1. Hg5LiO3F5 (space group R3m): SevenNet-0 (machine-learned potential) polycrystalline shear modulus in the Voigt-Reuss-Hill approximation 8.13 GPa, Hill-averaged Young's modulus 23.12 GPa, single-crystal elastic constant C11 64.82 GPa, single-crystal elastic constant C12 49.48 GPa, single-crystal elastic constant C13 38.28 GPa, single-crystal elastic constant C33 66.80 GPa
2. BiAlO3 (space group R3m), -2% biaxial strain in the (0001) plane: DFT (PBE) hole eff. mass (directional harmonic avg.) 1.411 m0, E_strain 11.20 meV per atom, average in-plane stress (tensile positive) -7.676 GPa
3. ZrHf3N4 (space group Imm2), -1% axial strain in the [010] direction: r2SCAN meta-GGA V/N 11.6 Å³/atom
4. BaSrMn2O6 (space group P-6m2), spins ferromagnetic: MS2 magnetization M 0.60 Bohr magnetons per atom
5. Bi2FeAlO6 (space group R3): DFT (PBE) (remark: not the ground state; doubtful) me* 7.57 m0
6. SnTiBa2O6 (space group Amm2), +2% axial strain in the [001] direction: DFT (PBE) V/N 14.2 Å³/atom
7. Mn2SmSi2 (space group I4/mmm), biaxial ε∥ = -3%, (001) plane: MACE-MPA-0 (machine-learned potential) E_strain 17.77 meV per atom, average in-plane stress (tensile positive) -6.112 GPa
8. CuRbSe (space group F-43m): r2SCAN meta-GGA computed energy gap 0.16 eV